DFT results

Task: estimate the r²SCAN result for orthorhombic Mg2BaS3 [Immm].
Answer: V/N 23.2 Å³/atom